HgPbSe2 (P-6m2) / r²SCAN+rVV10 / density of states within about 0.2 eV of the Fermi level 0.143 states/eV per atom
TaWSe3Te (P3m1), -1.6% [11-20] uniaxial strain / TPSS / density of states within about 0.2 eV of the Fermi level 0.692 states/eV per atom
ordered Sn0.125Si0.375Ge0.5 (R3m), (10-10)-plane biaxial strain: -3.6%, cell clamped out of plane / LDA / density of states within about 0.2 eV of the Fermi level 0.088 states/eV per atom / energy relative to the unstrained cell 36.38 meV/atom / mean in-plane stress, positive in tension -7.673 GPa
ordered Ta0.25Nb0.75C (P-6m2), biaxially strained by +1.6% in the (0001) plane / r²SCAN (remark: doubtful) / density of states within about 0.2 eV of the Fermi level 0.443 states/eV per atom
ordered Ta0.75Nb0.25C (R-3m) / GGA-PBE / density of states within about 0.2 eV of the Fermi level 0.333 states/eV per atom
ZrWN2 (Pmm2) / AM05 / density of states within about 0.2 eV of the Fermi level 0.083 states/eV per atom
FeCo (P-6m2), +1% [0001] uniaxial strain / LDA (remark: doubtful) / density of states within about 0.2 eV of the Fermi level 1.869 states/eV per atom / mean Fermi velocity 2.440 10⁵ m/s / energy relative to the unstrained cell 2.036 meV/atom / uniaxial stress, positive in tension 5.231 GPa
SnRuBa2O6 (P4/mmm) / revTPSS (remark: not the ground state) / density of states within about 0.2 eV of the Fermi level 0.258 states/eV per atom / largest spin moment on one atom 1.412 μB
ordered PtSn0.5Si0.5 (Pmn21) / GGA-PBE / density of states within about 0.2 eV of the Fermi level 0.283 states/eV per atom
PtIrTi2Si4 (Pm), +1% [010] uniaxial strain / GGA-PBE / density of states within about 0.2 eV of the Fermi level 0.469 states/eV per atom / energy relative to the unstrained cell 0.602 meV/atom / uniaxial stress, positive in tension 1.228 GPa
Co3Pt2Cu3 (P-4m2) / GGA-PBEsol / density of states within about 0.2 eV of the Fermi level 1.113 states/eV per atom / spin polarisation near the Fermi level -65.43 % / largest spin moment on one atom 1.769 μB
Fe2BiTiO6 (R3) / GGA-PBE / density of states within about 0.2 eV of the Fermi level 0.746 states/eV per atom / spin polarisation near the Fermi level 19.37 % / largest spin moment on one atom 3.503 μB
PtNiGeSi (Pm) / AM05 / density of states within about 0.2 eV of the Fermi level 0.255 states/eV per atom
GeWO5 (Amm2) / GGA-PBEsol / density of states within about 0.2 eV of the Fermi level 0.124 states/eV per atom
MoNbN2 (P-3m1), at 15 gigapascals / GGA-PBEsol / density of states within about 0.2 eV of the Fermi level 0.373 states/eV per atom / mean Fermi velocity 6.401 10⁵ m/s
Ag (Im-3m) / optB88-vdW (remark: doubtful) / density of states within about 0.2 eV of the Fermi level 0.283 states/eV per atom
gallium(III) nitride (P-6m2) / GGA-PBE / density of states within about 0.2 eV of the Fermi level 0.271 states/eV per atom / mean Fermi velocity 4.936 10⁵ m/s / energy relative to the wurtzite structure 948.7 meV/atom
Si5C3 (Cm) / r²SCAN / density of states within about 0.2 eV of the Fermi level 0.098 states/eV per atom
Au2AgSb (Amm2) / r²SCAN (remark: doubtful) / density of states within about 0.2 eV of the Fermi level 0.292 states/eV per atom
L12 NiAu3 / WC (remark: doubtful) / density of states within about 0.2 eV of the Fermi level 0.564 states/eV per atom
Nb2Ta2CN3 (I4/mmm), at 7.5 gigapascals / LAK / density of states within about 0.2 eV of the Fermi level 0.438 states/eV per atom
Si2CGe (R3m) / r²SCAN / density of states within about 0.2 eV of the Fermi level 0.208 states/eV per atom / mean Fermi velocity 8.169 10⁵ m/s
PtCo2Fe (Fm-3m), at the lattice parameters of FeCo2Ge / GGA-PBE / density of states within about 0.2 eV of the Fermi level 1.362 states/eV per atom / mean Fermi velocity 2.435 10⁵ m/s / spin polarisation near the Fermi level -76.31 % / largest spin moment on one atom 2.713 μB / Drude plasma energy (mean over directions) 6.029 eV / resistivity times mean free path, ρλ (mean over directions) 6.114 10⁻¹⁶ Ω m²
Ni3PdFe2Mn2 (Pmmm) / r²SCAN / density of states within about 0.2 eV of the Fermi level 0.527 states/eV per atom / spin polarisation near the Fermi level -45.20 % / largest spin moment on one atom 3.768 μB